Calculated properties

Crystal & Symmetry & System & Functional & Remark & Result \\
\hline
cubic CaMgAl$_{4}$ intermetallic & No. 216 & - & SCAN & - & density of electronic states g(E) within roughly 0.4 eV on either side of the Fermi level 0.511 states/eV per atom \\
CaPt4Ag & F-43m & - & rev-vdW-DF2 & - & density of electronic states g(E) within roughly 0.4 eV on either side of the Fermi level 0.541 states/eV per atom \\
orthorhombic Pt$_{13}$Ag$_{3}$ intermetallic & No. 38 & gold substitutional on silver (next to 1 Ag and 11 Pt), 1 in 6 & r2SCAN & - & density of electronic states g(E) within roughly 0.4 eV on either side of the Fermi level 1.170 states/eV per atom \\
rhombohedral TiZrCN & No. 160 & neutral vacancy on the carbon sublattice, 28-atom cell & PBEsol & - & density of electronic states g(E) within roughly 0.4 eV on either side of the Fermi level 0.308 states/eV per atom \\
cubic Si$_{4}$Sn$_{3}$Ge & No. 215 & - & LDA & - & density of electronic states g(E) within roughly 0.4 eV on either side of the Fermi level 0.046 states/eV per atom; G$_{VRH}$ 46.47 GPa; Young's modulus (Voigt–Reuss–Hill average) 114.1 GPa; C$_{11}$ 115.7 GPa; C$_{12}$ 46.92 GPa; C$_{44}$ 56.84 GPa \\
hexagonal tantalum chromium gallium carbide (TaCrGaC) & No. 187 & neutral gallium-on-chromium antisite, 32-atom cell & r2SCAN+rVV10 & - & density of electronic states g(E) within roughly 0.4 eV on either side of the Fermi level 0.382 states/eV per atom; spin polarization ratio near the Fermi energy 27.17 %; maximum local spin moment 1.979 Bohr magnetons \\
rhombohedral platinum gallium oxide (Pt$_{3}$GaO$_{8}$) & No. 166 & neutral gallium self-interstitial, 24-atom cell & rVV10 & - & density of electronic states g(E) within roughly 0.4 eV on either side of the Fermi level 0.299 states/eV per atom \\
1T-zirconium ditelluride & No. 164 & titanium substitutional on zirconium, 11.1% Ti & r2SCAN-L & - & density of electronic states g(E) within roughly 0.4 eV on either side of the Fermi level 0.308 states/eV per atom \\
hexagonal hafnium zirconium germanide (Hf$_{3}$Zr$_{2}$Ge$_{3}$) & No. 193 & - & r2SCAN & - & density of electronic states g(E) within roughly 0.4 eV on either side of the Fermi level 0.470 states/eV per atom \\
tetragonal La$_{2}$Co$_{2}$GeSi & No. 99 & gallium substitutional on germanium, 1 in 4 & PBEsol & doubtful: the average over energy may be far from the value at the Fermi level itself, and can even change the other way & density of electronic states g(E) within roughly 0.4 eV on either side of the Fermi level 0.735 states/eV per atom; spin polarization ratio near the Fermi energy 10.65 % \\
tetragonal BaCa$_{2}$LaNi intermetallic & No. 123 & neutral lanthanum-on-barium antisite, 30-atom cell & r2SCAN & - & density of electronic states g(E) within roughly 0.4 eV on either side of the Fermi level 0.920 states/eV per atom \\
tetragonal hafnium germanide (Hf$_{2}$Ge) & No. 140 & - & MS-PBEl & doubtful & density of electronic states g(E) within roughly 0.4 eV on either side of the Fermi level 0.406 states/eV per atom \\
Ti2VPd9 & P4/mmm & neutral Pd vacancy (site 4 of 4), 48-atom cell & PBEsol & - & density of electronic states g(E) within roughly 0.4 eV on either side of the Fermi level 0.668 states/eV per atom; spin polarization ratio near the Fermi energy 53.15 %; total spin moment per cell 5.759 Bohr magnetons; maximum local spin moment 1.568 Bohr magnetons \\
tetragonal lanthanum yttrium antimonide (La$_{2}$YSb$_{2}$) & No. 127 & - & r2SCAN+SOC & - & density of electronic states g(E) within roughly 0.4 eV on either side of the Fermi level 0.833 states/eV per atom \\
tetragonal lanthanum tin oxide (La$_{3}$SnO$_{2}$) & No. 139 & hydrogen substitutional on oxygen, 1 in 10 & SG4 & - & density of electronic states g(E) within roughly 0.4 eV on either side of the Fermi level 0.504 states/eV per atom \\
monoclinic hafnium nickel silicide (Hf$_{2}$NiSi$_{2}$) & No. 12 & neutral vacancy on the nickel sublattice, 30-atom cell & HSEsol & doubtful: the average over energy may be far from the value at the Fermi level itself, and can even change the other way & density of electronic states g(E) within roughly 0.4 eV on either side of the Fermi level 0.362 states/eV per atom \\